compound, space group, method, remark, C11 [GPa], C12 [GPa], C13 [GPa], C33 [GPa], C44 [GPa]
SrMg2F6, P-3m1, PBEsol, doubtful: the cell is unstable against strain in DFT, 95.60, 93.39, 74.35, 147.2, 60.21